DFT results

r²SCAN+rVV10 gives a Mg_Fe[0] center in FeGa₃Mg₂ (space group P6₃/mmc) (supercell size: 36 atoms) a DOS within ~0.4 eV of EF of 0.351 states/eV per atom, a DOS spin polarization near EF of -31.39 %, a net magnetic moment of the simulation cell (spin only) of 9.757 μ_B and a highest spin moment of any atom of 2.318 μ_B.
TM predicts that CuPd₂Ta (space group I4/mmm) has a DOS within ~0.4 eV of EF of 0.519 states/eV per atom.
HISS predicts that a Vac_Al[0] center (next to 8 Al and 4 Mo) in Al₁₂Mo₂NbTi (space group I4/mmm) (supercell size: 32 atoms) has a DOS within ~0.4 eV of EF of 0.172 states/eV per atom.
sX-LDA gives NbSe₇TeW₃ (space group P3m1) a DOS within ~0.4 eV of EF of 0.234 states/eV per atom.
rev-vdW-DF2 gives InPd₃ (space group Pm3̄m) a DOS within ~0.4 eV of EF of 0.745 states/eV per atom.
r²SCAN+SOC predicts that A15 IrNb₃ has a DOS within ~0.4 eV of EF of 0.682 states/eV per atom.
r²SCAN+SOC gives Ta5TiC5Si (space group Cm) a DOS within ~0.4 eV of EF of 0.315 states/eV per atom.
PBEsol gives a Ta_Ti center in CoPdTi₂ (space group P4/mmm) (substitution level 1/16) a DOS within ~0.4 eV of EF of 1.127 states/eV per atom, a DOS spin polarization near EF of 3.74 % and a highest spin moment of any atom of 0.226 μ_B.
HSE06 predicts that a Hf_Sc center in AlPt₃Sc₂ (space group R3̄m) (Hf doping level: 12.5%) has a DOS within ~0.4 eV of EF of 0.375 states/eV per atom.
PBEsol gives a Cuᵢ[0] center in O₆PdPt₂Sr (space group Cmmm) (supercell size: 30 atoms) a DOS within ~0.4 eV of EF of 0.267 states/eV per atom.
PBEsol gives Hg₂Pb₄SnTe₈Zn (space group C2/m) a DOS within ~0.4 eV of EF of 0.314 states/eV per atom.
PBEsol predicts that a neutral Sc vacancy in Sc2IrCu (space group P4/mmm) (32-atom cell) has a DOS within ~0.4 eV of EF of 0.576 states/eV per atom.
HISS gives Ni₂SnU₂ (space group P4/mbm) a DOS within ~0.4 eV of EF of 0.628 states/eV per atom, a DOS spin polarization near EF of 9.95 % and a highest spin moment of any atom of 1.837 μ_B.
HISS+SOC predicts that Al₃W (space group C2/m) has a DOS within ~0.4 eV of EF of 0.119 states/eV per atom.
HSE06 predicts that Pt substituting for Co in Co2ZrSi2 (space group I4/mmm) (1 in 10) has a DOS within ~0.4 eV of EF of 0.300 states/eV per atom.
PBEsol gives MnMoV₂ (space group P4/mmm) a DOS within ~0.4 eV of EF of 0.626 states/eV per atom.
r2SCAN predicts that Ti₂W (space group P3̄m1) has a DOS within ~0.4 eV of EF of 1.328 states/eV per atom.
LDA predicts that Ir₂La₃NiZn₃ (space group P6̄2m) has a DOS within ~0.4 eV of EF of 0.575 states/eV per atom.
r²SCAN+SOC gives Al₂NiPtTi₂ (space group P6̄m2) a DOS within ~0.4 eV of EF of 0.756 states/eV per atom.
PBEsol gives TlIn7Te4 (space group Cm) a DOS within ~0.4 eV of EF of 0.322 states/eV per atom and a formation energy referenced to the P63/mmc phases of In₂Te and Tl₂Te of 2.612 meV per atom.
PBEsol predicts that Ni₉Sc₂Ti (space group P4/mmm) has a DOS within ~0.4 eV of EF of 0.898 states/eV per atom.
PBEsol predicts that an Au_Ag center in AgCu₂ (space group P3̄m1) (substitution level 1/9) has a DOS within ~0.4 eV of EF of 0.293 states/eV per atom.
MS-PBEl gives Ti4CoNiAl5 (space group Pm) a DOS within ~0.4 eV of EF of 0.575 states/eV per atom.
PBEsol predicts that a Vac_Au[0] center (next to 12 Au) in Au₇Ca (space group Fm3̄m) (supercell size: 32 atoms) has a DOS within ~0.4 eV of EF of 0.339 states/eV per atom.
r2SCAN gives a Vac_Zn[0] center in cubic antiperovskite CFe₃Zn (supercell size: 35 atoms) a DOS within ~0.4 eV of EF of 0.743 states/eV per atom, a DOS spin polarization near EF of -54.30 % and a highest spin moment of any atom of 2.467 μ_B.
r²SCAN+SOC predicts that an As_P center in B₂Mo₅P (space group Fmmm) (substitution level 1/4) has a DOS within ~0.4 eV of EF of 0.620 states/eV per atom.
PBEsol predicts that W substituting for Nb in TiTaNb2Co8 (space group P-4m2) (1 in 4) has a DOS within ~0.4 eV of EF of 1.470 states/eV per atom, a DOS spin polarization near EF of -7.12 % and a highest spin moment of any atom of 0.284 μ_B.
r2SCAN gives InNi₁₀Sn₅ (space group Immm) a DOS within ~0.4 eV of EF of 0.558 states/eV per atom.
LDA predicts that Nb₄NiPdS₈ (space group P1̄) has a DOS within ~0.4 eV of EF of 0.611 states/eV per atom.
r²SCAN+D3(BJ) gives Ta4Al2CN (space group P-3m1) a DOS within ~0.4 eV of EF of 0.279 states/eV per atom.
HSE12 predicts that P substituting for C (site 2 of 8) in Hf3Ta4NbC8 (space group Cm) (1 in 24) has a DOS within ~0.4 eV of EF of 0.222 states/eV per atom.
WC predicts that an Y_La center (next to 1 Bi, 3 Sb and 2 Te) in BiLa₆Sb₃Te₂ (space group P1̄) (substitution level 1/18) has a DOS within ~0.4 eV of EF of 0.390 states/eV per atom.